crystal  symmetry  system  method  remark  computed energy gap [eV]  observed
GeTeSe  P-3m1, No. 164  with the lattice vectors of PtTeSe  DFT-HSE06  -  0.00  -
Fe$_2$LaBaO$_5$  P4/mmm, No. 123  magnetic ordering: ferromagnetic  DFT-HSE06  -  0.00  -
MgAgAlSe3  Cm  -  GW (G0W0 from HSE06)  -  2.39  -
Cs2La2TeSe3  P3m1  -  DFT-PBEsol  -  1.57  -
IrV$_7$  Im-3m, No. 229  -  DFT-HSE06  -  0.00  -
wurtz-stannite ZnCu$_2$SiS$_4$  -  +1.5% [010] uniaxial strain  r2SCAN0  -  3.71  unstrained ZnCu2SiS4 (wurtz-stannite, Pmn21): band gap = 2.97 eV (300 K, indirect)
GaPtMo  Cmmm, No. 65  -  DFT-HSE06  doubtful: it relaxed to a cell whose proportions differ from the given one's by over 8%  0.00  -
HfTaW6S12Se4  No. 44  at 2 GPa  rev-vdW-DF2  -  0.00  -